the (001) Sr5H2Si2O8 surface [P2_1/c] was studied in DFT-r2SCAN (remark: may be polar), where its surface formation energy equals 1.19 J/m^2. NiBi [Cmcm] was studied in DFT-r2SCAN, where its net magnetic moment μ equals 0.00 Bohr magnetons per atom. Within DFT-r2SCAN, CuAl2PN4 [I-42m] is found to have a bulk modulus of 221 GPa. Within DFT-r2SCAN, the (100) surface of TaNi5PdTe2 [C2/m] is found to have a r2SCAN E_ads(H2O, molecular) of -0.27 eV. Ag4Hg4V3O12(PO4) [C2] was studied in DFT-r2SCAN, where its bulk modulus equals 61 GPa. the (110) BeAlCrO4 surface [P4_122] was studied in DFT-r2SCAN, where its surface formation energy equals 1.68 J/m^2. Cu4Zn2InO8 [I4/mmm] was studied in DFT-r2SCAN, where its calculated density equals 5.31 g/cm³, its ΔE vs. competing phases equals 122 meV atom⁻¹, its cohesive energy equals 3.95 eV/atom and its density of states at the Fermi level equals 0.17 per eV per atom. Within r2SCAN+rVV10, Na6Bi2O [C2/m] is found to have a shear modulus of 13 GPa and an elastic modulus of 33 GPa. Within DFT-r2SCAN, Sr3Al2F12 [Ia-3d] is found to have a calculated density of 3.67 g/cm³, a ΔE vs. competing phases of 74 meV atom⁻¹ and a cohesive energy of 5.36 eV/atom. Within DFT-r2SCAN, Pr5Si4 [P6/mmm] is found to have a bulk modulus of 68 GPa. Within DFT-r2SCAN, La16O23(O2) [P1] is found to have a volume per atom of 18.1 Å^3/atom. Within DFT-r2SCAN, BaZnAl4Si2 [R-3m] is found to have a net magnetic moment μ of 0.00 Bohr magnetons per atom.